Computed values

PET-OMat-S+D3(BJ) (machine-learned potential) predicts that Ag3BiSe3 (R3c) has a cell volume per atom of 23.1 Å³/atom.
PBE predicts that orthorhombic NbV₂WSi₈ (No. 47) has a maximum distance from Si to its first-shell neighbors of 2.761 Å.
r2SCAN gives trigonal TiMoN₂ (No. 164) (on the lattice of ZrMoN2) an average nearest-neighbour interatomic distance of 2.230 Å and a ⟨d_NN⟩ (Ti site, 6-fold coordination) of 2.210 Å.
PBE predicts that orthorhombic CsFeSe₂ (No. 71) (spins alternating (100) planes) has a total magnetic moment per atom of 0.00 Bohr magnetons per atom.
PET-OMat-S (machine-learned potential) predicts that tetragonal InAl₂NSb₂ (No. 119) (remark: without LO-TO splitting) has a highest Γ-point phonon frequency of 368 1/cm.
PBEsol predicts that rhombohedral lithium hexachloroniobate (LiNbCl₆) (No. 148) (-2.4% uniaxial strain along [0001]) has a unit-cell edge length a of 6.202 Å, a lattice parameter c of 16.34 Å, a density of 2.860 g/cm^3, an average nearest-neighbour interatomic distance of 2.374 Å, a shortest bond length from Nb to its first coordination sphere of 2.350 Å and a maximum distance from Nb to its first-shell neighbors of 2.350 Å.
PBE+D3(BJ) gives Au2CdGeO4 (P-3m1) a formation energy of -0.45 eV/atom.
revTPSS gives NbSiO4 (I41md) (remark: doubtful: a missing or small moment may come from starting with too little spin, or none) a mean density of states in a window of roughly ±0.4 eV centred on E_F of 0.393 states/eV per atom.
PBE gives hexagonal TaNbN₂ (No. 187) a unit-cell edge length a of 2.973 Å, a lattice parameter c of 5.592 Å, a density of 11.71 g/cm^3, an average nearest-neighbour interatomic distance of 2.213 Å, a shortest bond length from Ta to its first coordination sphere of 2.212 Å and a maximum distance from Ta to its first-shell neighbors of 2.212 Å.
r2SCAN+rVV10 predicts that trigonal Sn₆O (No. 163) has a mean density of states in a window of roughly ±0.4 eV centred on E_F of 0.428 states/eV per atom.
In experiments on unstrained AlN (wurtzite, P63mc), the band gap is 6.2 eV (298 K). PBE0@PBE predicts that wurtzite aluminum nitride (+1% biaxial strain in the (0001) plane) has a calculated smallest valence-to-conduction band gap at the same k-point of 6.024 eV.
r2SCAN+rVV10 gives orthorhombic Pb₃SeO₆ (No. 63) a CBM effective mass of 0.57 m₀.
PET-MAD-S 1.6 (machine-learned potential) predicts that orthorhombic SiGe (No. 40) has a cell volume per atom of 21.4 Å³/atom.
PET-OMAD-S (machine-learned potential) predicts that Ag5InSn2 (Pmm2) (at 4 GPa) has a cell volume per atom of 18.4 Å³/atom.
PBE predicts that trigonal Mg₂CuPAs (No. 156) (remark: without LO-TO splitting) has a highest Γ-point phonon frequency of 351 1/cm.
PBE gives YScO3 (P3m1) a calculated smallest valence-to-conduction band gap at the same k-point of 3.912 eV.
PBE gives tetragonal MnFeCo (No. 107) (remark: doubtful) a cell volume per atom of 10.8 Å³/atom.
MACE-MPA-0 (machine-learned potential) predicts that monoclinic BaLaBiI₈ (No. 5) has a formation energy of -1.29 eV/atom.
MACE-MPA-0+D3(BJ) (machine-learned potential) gives orthorhombic GaB₃N₂P₂ (No. 44) (+1.6% biaxial strain in the (010) plane, other dimensions held) (remark: doubtful: it relaxed to a cell whose proportions differ from the given one's by over 8%; without LO-TO splitting) a highest Γ-point phonon frequency of 1062 1/cm.
PBE predicts that FeNbO4 (Cmmm) (remark: not the ground state; doubtful) has a mean density of states in a window of roughly ±0.2 eV centred on E_F of 0.102 states/eV per atom and a degree of spin polarisation around E_F of -29.88 %.
GFN1-xTB (tight binding) predicts that tetragonal In₃PAs₂ (No. 119) (+3% biaxial strain in the (001) plane, other dimensions held) (remark: without LO-TO splitting) has a highest Γ-point phonon frequency of 301 1/cm.
EAM (force field) predicts that WMo3 (P2/m) (+2.4% uniaxial strain along [001]) has an E_strain of 9.547 meV per atom and a uniaxial normal stress (compression negative) of 8.015 GPa.
GFN1-xTB (tight binding) predicts that 4H-germanium (+1.2% biaxial strain in the (0001) plane) has a lowest zone-center optical phonon frequency (negative if imaginary) of 41.71 1/cm.
SevenNet-l3i5 (machine-learned potential) predicts that hexagonal Ti₆IrPd (No. 187) has a cell volume per atom of 16.3 Å³/atom.
PBE+D3(BJ) predicts that orthorhombic ZrTiN₂Cl₂ (No. 25) (remark: doubtful) has a static dielectric constant κ of 55.5.
PBEsol predicts that hexagonal Pd₃Ni₃GeSi₂ (No. 174) (+2.4% biaxial strain in the (0001) plane, other dimensions held) has a mean density of states in a window of roughly ±0.2 eV centred on E_F of 0.257 states/eV per atom, an E_strain of 18.00 meV per atom and an average in-plane stress (σ_xx + σ_yy)/2 (tensile > 0) of 9.078 GPa.
PET-OMAD-S+D3(BJ) (machine-learned potential) gives příbramite (copper antimony diselenide) a cell volume per atom of 21.9 Å³/atom.
SevenNet-0 (machine-learned potential) predicts that rhombohedral Rb₃AgO₂ (No. 167) has a lowest zone-center optical phonon frequency (negative if imaginary) of 38.16 1/cm.
PET-OMat-S (machine-learned potential) predicts that tetragonal Pb₃S₂Te (No. 139) has a cell volume per atom of 30.1 Å³/atom.
TPSS gives orthorhombic BaBC₇ (No. 38) a calculated energy gap of 0.00 eV.
optB88-vdW gives tetragonal PbBi (No. 123) a mean density of states in a window of roughly ±0.2 eV centred on E_F of 0.535 states/eV per atom.
r2SCAN predicts that cubic MgCdAl₄O₈ (No. 216) has a Voigt–Reuss–Hill shear modulus of 87.27 GPa, an E_Hill of 228.8 GPa, an elastic constant C11 of 269.2 GPa, an elastic constant C12 of 168.2 GPa and an elastic constant C44 of 125.9 GPa.